Task: estimate the B3LYP result for Nb6As5S4 (P-62m).
Answer: density ρ 5.98 g/cm3

Task: estimate the r2SCAN0 result for K2Y3BO4N2 (R-3m).
Answer: calculated band-gap energy 5.45 eV